Calculated properties

HSE06 run on Mg3Rh2NiIn3 in P-62m, neutral Mg-on-Rh antisite, 27-atom cell finished: near-Fermi-level density of states (DOS, window half-width ≈ 0.4 eV) = 0.358 states/eV per atom
PBEsol run on perovskite TiYO3 in Pnma, orthorhombic, W-for-Ti substitution, 1 of 8 replaced (remark: doubtful: the moment doesn't fit the electron count, so bands are partly filled on this k-mesh) finished: near-Fermi-level density of states (DOS, window half-width ≈ 0.4 eV) = 0.408 states/eV per atom, spin polarization near EF = 45.41 %, net spin magnetisation per cell = 4.352 μ_B, highest spin moment of any atom = 0.616 μ_B
r2SCAN run on rhombohedral RbHS in R3m, rhombohedral, neutral interstitial Rb, 36-atom supercell, referenced to the pure elements (remark: doubtful: it includes the strain energy of another functional's geometry) finished: energy of formation = 1.81 eV
PBEsol run on orthorhombic BeSiN2, Sb-for-Be substitution, 1 of 8 replaced (remark: doubtful: the moment doesn't fit the electron count, so bands are partly filled on this k-mesh) finished: calculated largest Eg near the Fermi energy = 1.923 eV, calculated ε(lowest unoccupied) − ε(highest occupied) = 0.000 eV
r2SCAN run on CaZnGe in P63/mmc, Al substituting for Zn, 1 in 8 finished: a-axis lattice constant = 4.240 Å, c = 8.424 Å, average bond length at the dopant site (3 nearest neighbors) = 2.465 Å, volume change per atom = 1.116 %
r2SCAN run on Au4In4SnBi3 in Pm finished: near-Fermi-level density of states (DOS, window half-width ≈ 0.4 eV) = 0.379 states/eV per atom, G_VRH = 10.85 GPa, VRH Young's modulus = 30.30 GPa, mixing energy relative to AuInBi and AuInSn in the R-3m structure = 3.679 meV per atom, νH = 0.396, longitudinal wave velocity of the polycrystalline aggregate = 2.445 km/s
HSE06 run on monoclinic calcium copper silicide Ca3Cu4Si2 in C2/m, monoclinic, neutral vacancy on the Ca sublattice (13-fold site), 27-atom supercell, referenced to the pure elements (remark: doubtful: it includes the strain energy of another functional's geometry) finished: energy of formation = 2.42 eV
PBEsol run on monoclinic Fe2P2O7 in C2/m, monoclinic, (0 1 0) facet, film 8.0 angstroms in thickness (remark: doubtful: the cells may differ in a second way, such as a distortion that only some of them made, so their differences needn't come from the stated change) finished: E_vac − E_CBM = 4.64 eV
EV93 run on monoclinic Mo4WS5Se5 in Cm, monoclinic, 2D form, 2-layer stack (remark: doubtful) finished: IP = 5.04 eV
r2SCAN run on L10 CuAu in P4/mmm, tetragonal, Sb-for-Au substitution, 1 of 16 replaced finished: near-Fermi-level density of states (DOS, window half-width ≈ 0.4 eV) = 0.280 states/eV per atom
PBEsol run on monoclinic bismuth yttrium indium oxide Bi2YInO6 in Pc, monoclinic finished: median of the energy distribution of optical transitions = 5.952 eV, mixing energy relative to BiInO3 and BiYO3 in the Pna21 structure = 4.355 meV per atom
r2SCAN run on Cu2HgGeSe3Te in Cm, Sb substituting for Ge, 1 in 4 finished: a-axis lattice constant = 8.345 Å, b = 8.360 Å, c = 7.107 Å, average bond length at the dopant site (4 nearest neighbors) = 2.728 Å, volume change per atom = 1.959 %
r2SCAN+rVV10 run on Sn3Pt2S10 in C2/m, sheet, 2 layers finished: IP = 6.60 eV
HSE06 run on monoclinic scandium niobium oxide ScNbO4 in C2/c, monoclinic, (0 1 0) facet, film 10.5 angstroms in thickness (remark: doubtful: the cells may differ in a second way, such as a distortion that only some of them made, so their differences needn't come from the stated change) finished: IP = 7.59 eV
MACE-MPA-0 (machine-learned potential) run on tetragonal RuCo2Cu intermetallic in I-4m2, tetragonal finished: E_f = 0.23 eV atom⁻¹
PBEsol run on orthorhombic Sr2Ag3ZnAl4 intermetallic in C222, orthorhombic, In-for-Ag substitution (4-fold site), 1 of 9 replaced finished: ΔE_sub = -0.09 eV
r2SCAN+D3(BJ) run on rhombohedral SrMg2Ag2Sn2 intermetallic in R-3m, rhombohedral, (10-10) facet, film 6.8 angstroms in thickness (remark: doubtful: it includes the strain energy of another functional's geometry) finished: E_surf = 1.12 J m-2
r2SCAN run on MgZnGa in P-6m2, (11-20) surface, 8.7 Å film (remark: doubtful) finished: near-Fermi-level density of states (DOS, window half-width ≈ 0.2 eV) = 0.413 states/eV per atom
vdW-DF-C09 run on tetragonal HfAgZn intermetallic in I4mm, tetragonal, neutral vacancy on the Hf sublattice, 27-atom supercell, referenced to the pure elements (remark: doubtful: it includes the strain energy of another functional's geometry) finished: energy of formation = 2.22 eV
mBEEF run on tetragonal scandium zirconium gallium nitride Sc2ZrGaN in P4/mmm, tetragonal finished: near-Fermi-level density of states (DOS, window half-width ≈ 0.4 eV) = 0.509 states/eV per atom
LDA run on Sc2In4Te3S5 in Pm finished: near-Fermi-level density of states (DOS, window half-width ≈ 0.4 eV) = 0.328 states/eV per atom
r2SCAN+rVV10 run on monoclinic Mn4GaAl5 intermetallic in C2/m, monoclinic, (1 0 0) facet, film 17.7 angstroms in thickness finished: near-Fermi-level density of states (DOS, window half-width ≈ 0.2 eV) = 0.454 states/eV per atom, spin polarization near EF = -27.91 %, highest spin moment of any atom = 4.047 μ_B
PBEsol run on rhombohedral Ga4InAsSb4 in R3m, rhombohedral finished: E_f = -0.11 eV atom⁻¹
BEEF-vdW run on tetragonal Ti2Ag intermetallic in I4/mmm, tetragonal, (1 0 0) facet, film 7.3 angstroms in thickness finished: near-Fermi-level density of states (DOS, window half-width ≈ 0.2 eV) = 1.446 states/eV per atom